Computed values

r2SCAN+rVV10 gives the etch step (*Si)(*SiF)2SiF + NH3(g) → (*Si)(*SiF)2Si(NH2) + HF(g) (NH3 replacing F) on Si(110) with a monolayer of F (one on each outermost Si atom) (supercell cross-section 1.25 nm²) a r(Si–N) (newly formed bond, product) of 1.71 Å.